First-principles data

[r²SCAN] amorphous Se₄₂Sb₂₅Si₂₀Ge₁₃ (remark: a learned potential made the glass): zero-frequency dielectric constant = 14.696
[r²SCAN] amorphous Ti39Nb25Ge18La18 oxide (remark: a learned potential made the glass): zero-frequency dielectric constant = 21.992
[r²SCAN] amorphous Hf₀.₈₂Si₀.₁₈O₂ (remark: a learned potential made the glass): zero-frequency dielectric constant = 15.423
[r²SCAN] amorphous SnO₂-SiO₂-In₂O₃ (30.6 mol% SiO₂ and 9.3 mol% In₂O₃, balance SnO₂) (remark: a learned potential made the glass): zero-frequency dielectric constant = 12.253
[r²SCAN] amorphous In67Zn33 oxide (remark: a learned potential made the glass): zero-frequency dielectric constant = 15.196
[r²SCAN] amorphous TiO₂-ZrO₂-La₂O₃ (25.8 mol% ZrO₂ and 3.1 mol% La₂O₃, balance TiO₂) (remark: a learned potential made the glass): zero-frequency dielectric constant = 27.657
[r²SCAN] amorphous Si79H21 at 2.302 g/cm³ (remark: a learned potential made the glass): zero-frequency dielectric constant = 14.598
[r²SCAN] amorphous Ta₀.₅₁Nb₀.₄₉O₂.₅ (remark: a learned potential made the glass): zero-frequency dielectric constant = 21.874